Simulation summary

Br₂Cl₂GaOTa [P1] by r²SCAN+rVV10 (remark: doubtful: it includes the strain energy of another functional's geometry) => energy of mixing from TaGaOCl4 and TaGaOBr4 in the C2 structure 3.895 meV/atom